| Compound | Space group | System | Functional | Remark | Result |
|---|---|---|---|---|---|
| AlVO4 | Cmmm, no. 65 | - | GGA-PBEsol | doubtful: the gap is so narrow that the bands may be inverted | electron effective mass m* 0.81 mₑ |
| Mg4Zn3O7 | R-3m, no. 166 | [0001] axis strained uniaxially by +1.5% | LDA | - | directionally averaged hole effective mass (harmonic mean) 1.170 mₑ |
| Sb2STe2 | R3m | at 6 GPa | PBE+D3(BJ) | - | lattice parameter a 4.023 Å; cell parameter along the c axis 27.52 Å; theoretical density 6.857 g/cc; nearest-neighbor distance averaged over all atoms 2.841 Å; min. Sb–1NN distance 2.687 Å; maximum first-shell bond length around antimony 3.119 Å |
| tetragonal PbTiO3 | P4mm, no. 99 | -1% equibiaxial strain in (001) | PBE0 | - | calculated smallest direct gap 4.621 eV |
| Fe3Co3Ni2 | Pmmm, no. 47 | pressure: 6 GPa | PET-OMat-S (machine-learned potential) | - | average volume per atom 10.1 Å3/atom |
| ZrTi2MoSi8 | C222 | - | GGA-PBE | - | density of states within about 0.4 eV of the Fermi energy 0.349 states/eV per atom |
| HfTiZr2O8 | I-42m, no. 121 | +0.75% equibiaxial strain in (001) | GGA-PBEsol | - | minimum optical phonon frequency ω_min at the Γ point (imaginary modes negative) 96.48 cm⁻¹; relative permittivity ε_r (electronic contribution, averaged over directions) 5.681; polarization-averaged long-wavelength refractive index 2.383; Δn (n_e − n_o) -0.162 |
| InGa3Se2S2 | P3m1, no. 156 | +1.2% equibiaxial strain in (0001) | PBE+D3(BJ) | - | average volume per atom 24.7 Å3/atom |